Computed values

Sn2SSe3 in C2; LDA (remark: doubtful: it relaxed to a cell whose proportions differ from the given one's by over 8%); mean atomic volume 27.8 Å3/atom
GaCl2I in P-1, at 2 GPa; rVV10; mean atomic volume 27.9 Å3/atom